DFT results

- monoclinic HfO2 [P21/c], Os on Hf's site, net spin 1 μB at charge -1 and 0 μB at charge -2: r2SCAN ΔQ in the one-dimensional configuration coordinate diagram (-1/-2) 4.31 amu^½ Å, ΔR_max between charge states -1 and -2 0.21 Å
- β-Si3N4 [P63/m], N on Si's site, net spin 1 μB at charge -2 and 0 μB at charge -3: r2SCAN ΔQ in the one-dimensional configuration coordinate diagram (-2/-3) 2.74 amu^½ Å, ΔR_max between charge states -2 and -3 0.50 Å
- 4H-carborundum, Be_Si, Si(h) site, total magnetization 1 μ_B (q = -1) and 0 μ_B (q = -2): HSE06 ΔQ in the one-dimensional configuration coordinate diagram (-1/-2) 1.14 amu^½ Å, ΔR_max between charge states -1 and -2 0.25 Å
- α-quartz SiO2 [P3221], Al on Si's site, net spin 2 μB at charge +1 and 1 μB at charge 0: DD-r2SCAN ΔQ in the one-dimensional configuration coordinate diagram (+1/0) 2.22 amu^½ Å, ΔR_max between charge states +1 and 0 0.19 Å
- Si (elemental silicon), Fᵢ–V_Si center, μ_tot(q = 0) = 1 μB, μ_tot(q = -1) = 2 μB: DD-r2SCAN (remark: the spin is unsure) ΔQ in the one-dimensional configuration coordinate diagram (0/-1) 2.82 amu^½ Å, ΔR_max between charge states 0 and -1 0.24 Å
- InGaZnO4 [P2/m], vacancy of In, with its cations ordered, on the In site with 6 O neighbours at a mean 2.19 Å, net spin 2 μB at charge -1 and 1 μB at charge -2: r2SCAN (remark: one charge is never the lowest (negative U)) ΔQ in the one-dimensional configuration coordinate diagram (-1/-2) 1.22 amu^½ Å, ΔR_max between charge states -1 and -2 0.06 Å